HZO (HfZrO4) (Pc), Si dopant on a Hf site (Si_Hf), overall spin moment 0 μB when the defect charge is 0, 1 μB when it is -1, metastable arrangement when it is 0 / DD-r2SCAN / acceptor ionization energy (1-/0): 5.14 eV / transition level ε(1-/0) measured down from the CBM: 1.19 eV
monoclinic zirconia (P21/c), Be dopant on a Zr site (Be_Zr), overall spin moment 0 μB when the defect charge is 0, 1 μB when it is -1, metastable arrangement when it is 0 / HISS (remark: it has rearranged away from the named sites; the same atoms are lower as another defect; one charge is never the lowest (negative U); this method missed its lab check) / acceptor ionization energy (1-/0): 1.86 eV / transition level ε(1-/0) measured down from the CBM: 4.28 eV
monoclinic hafnium oxide, complex formed by a Nb dopant on a Hf site and an Al dopant on a Hf site (Nb_Hf–Al_Hf), ground-state configuration in each charge state / r2SCAN (remark: its two charges lie on unlike sites or axes; not checked against measurements) / acceptor ionization energy (1-/0): 3.48 eV / pressure coefficient of the (0/-1) transition level relative to the valence band maximum: 18 meV/GPa / pressure derivative of the (0/-1) level depth below the conduction-band minimum: -13 meV/GPa
corundum (alumina), interstitial W atom (W_i), total magnetic moment 2 μB for q = +2 and 1 μB for q = +1 / DD-r2SCAN / transition level ε(1+/2+) measured from the VBM: 6.68 eV / transition level ε(1+/2+) measured down from the CBM: 3.47 eV